Task: estimate the LDA on PBEsol geometries result for amorphous LiAl (melt-quenched) (remark: a learned potential made the glass).
Answer: DOS at EF 0.29 states/(eV atom) and energy above the Fd-3m crystal 0.115 eV/atom

Task: estimate the RPBE on rescaled r2SCAN geometries result for a freestanding (110) thin film (t = 0.72 nm) of Al3Sc (scandium trialuminide) (No. 221) (5 atomic layers, Al-terminated on both sides, ordered Cl adlayer of 4.2 atoms/nm² on the top surface).
Answer: Fermi-level DOS normalized per conductor atom 0.419 states/(eV atom)

Q: What does RPBE on rescaled r2SCAN geometries give for a freestanding (100) thin film (t = 1.07 nm) of Cu (copper) (No. 225) (6-atomic-layer-thick film)?
A: The DOS at EF is 0.347 states/(eV atom).

Task: estimate the PBEsol on rescaled r2SCAN geometries result for a free-standing 1.24 nm thick (110) film of RuSi (Pm-3m) (6 atomic layers).
Answer: DOS at EF 0.266 states/(eV atom)

Q: What does r2SCAN on PBEsol geometries give for random substitution of silicon by titanium in TiSi2 (titanium disilicide) (No. 70) (Si-site fraction 9%, overall site fraction 6.2/100)?
A: The DOS at EF is 0.48 states/(eV atom).

Task: estimate the DFT (PBEsol) result for randomly placed W vacancies in WC (P-6m2) (5.9 per 100 lattice sites, or 12% of the W sites) (remark: some light atoms bonded to each other).
Answer: DOS at EF 0.29 states/(eV atom)

Q: What does LDA on PBEsol geometries give for a random distribution of platinum vacancies in Pt2Si (diplatinum silicide) (No. 139) (Pt-site fraction 9%, overall site fraction 6.1/100) (remark: even the perfect host changes shape in PBEsol, so it may not keep this structure)?
A: The DOS at EF is 0.30 states/(eV atom).

Task: estimate the RPBE on rescaled r2SCAN geometries result for a freestanding (100) thin film (t = 0.19 nm) of Ir (iridium) (No. 225) (thickness of 1 atomic plane) (remark: the relaxation wasn't fully converged; functionals differ widely on its moments).
Answer: DOS at EF 2.11 states/(eV atom)

Task: estimate the DFT (PBEsol) result for random substitution of aluminum by copper in intermetallic CuAl (No. 12) (Al-site fraction 24%, overall site fraction 12.0/100) (remark: a cell changed shape, which a film might not allow).
Answer: DOS at EF 0.26 states/(eV atom)

Task: estimate the PBEsol on rescaled r2SCAN geometries result for a free-standing [10-10] nanowire (d = 0.86 nm) of Ru (ruthenium metal) (No. 194) (20 atoms in one repeat length) (remark: functionals differ widely on its moments).
Answer: DOS at EF 1.61 states/(eV atom)

Task: estimate the LDA on PBEsol geometries result for random substitution of ruthenium by copper in RuAl (ruthenium aluminide) (No. 221) (Ru-site fraction 6%, overall site fraction 2.8/100).
Answer: DOS at EF 0.74 states/(eV atom)

Q: What does r2SCAN on PBEsol geometries give for random substitution of aluminum by nickel in NiAl (nickel monoaluminide) (No. 221) (Al-site fraction 24%, overall site fraction 11.8/100) (remark: a cell changed shape, which a film might not allow)?
A: The DOS at EF is 0.60 states/(eV atom).

Q: What does DFT (PBEsol) give for amorphous solid Ta30Si45N25 (amorphized by a melt-quench cycle) (remark: a learned potential made the glass)?
A: The DOS at EF is 0.34 states/(eV atom).

Task: estimate the r2SCAN meta-GGA result for a free-standing 1.14 nm thick (001) film of TaP (I41md) (8 atomic layers, unlike faces with the top one Ta-terminated) (remark: magnetic here, unlike the bulk, perhaps spuriously; functionals differ widely on its moments).
Answer: DOS at EF 0.373 states/(eV atom)

Q: What does PBEsol + non-self-consistent spin-orbit coupling on rescaled r2SCAN geometries give for a freestanding (111) thin film (t = 3.03 nm) of intermetallic IrAl (No. 221) (35 atomic planes thick, aluminum outermost on each side)?
A: The DOS at EF is 0.187 states/(eV atom).

Q: What does PBEsol on rescaled r2SCAN geometries give for a free-standing 1.13 nm thick (110) film of MoSi2 (I4/mmm) (5 atomic layers)?
A: The DOS at EF is 0.307 states/(eV atom).